Formula & Symmetry & Case & lab value & Method & Result \\
\hline
BiAlTeO$_6$ & P312, trigonal & neutral oxygen vacancy & - & r2SCAN meta-GGA & change of the net moment by a vacancy 0.00 μB \\
HfZr$_2$N & Cmc2$_1$, orthorhombic & - & - & r2SCAN meta-GGA & magnetic moment 0.0 μB per atom \\
Hg$_7$Cd$_8$PtTe$_8$S$_8$ & P1, triclinic & - & - & r²SCAN+rVV10 & formation energy -0.4 eV per atom \\
InAsS$_3$ & Cmc2$_1$, orthorhombic & sodium interstitial defect & - & the study of a defect (r²SCAN+rVV10, against HSE06's band edges) & defect's formation energy in mid-gap, under the growth that favours it 0.86 eV; interstitial's formation energy in mid-gap, from its element -1.63 eV \\
NbV$_3$O$_8$(110) & Cm, monoclinic & - & - & the study of adsorption in HSE06 (starting from r²SCAN's structures) & adsorption energy of OH by HSE06 -0.62 eV \\
YCrB$_4$ & Pbam, orthorhombic & - & density = 5.14 g/cm³ (YCrB4 type) & DFT (PBEsol) & density 5.35 g/cm³; energy above competing phases -86 meV/atom \\
double perovskite NiMnSc$_2$O$_6$ & - & - & - & r²SCAN+U & largest atomic moment 2.65 μB; magnetisation 0.59 T; lead of parallel spins over the best other order 1 meV per magnetic atom \\
pyrite-type ZnSe$_2$ & - & - & - & r2SCAN meta-GGA & bulk modulus 66 GPa \\
Nb$_5$Mo$_4$ & I4/mmm, tetragonal & - & - & r2SCAN meta-GGA & elongation of the equilibrium shape 1.01; flatness of the equilibrium shape 1; mean surface energy of the equilibrium shape 2.74 J/m²; formation energy of a 5 nm particle 0.250 eV per atom; sphericity of the equilibrium shape 0.96 \\
TaIr$_2$Zn & I4/mmm, tetragonal & - & - & r2SCAN meta-GGA & surface energy of the lowest termination of the easiest face 2.05 J/m² \\
ε-Cu$_3$Sn & Pmmn, orthorhombic & - & - & DFT (PBEsol) & mean surface energy of the equilibrium shape 1.112 J/m²; share of the equilibrium shape on its main form of face 26 %; flatness of the equilibrium shape 1.03; elongation of the equilibrium shape 1.1; sphericity of the equilibrium shape 0.94; formation energy of a 5 nm particle 0.111 eV per atom \\
α-quartz SiO$_2$ & - & substitutional gallium impurity at the silicon site & - & r²SCAN, against HSE06's band edges & defect's acceptor level, above the valence-band top 2.59 eV; defect's deepest level, from the nearer band edge 2.59 eV; peak of the defect's emission 3.75 eV; defect's classical barrier to capture 2.45 eV \\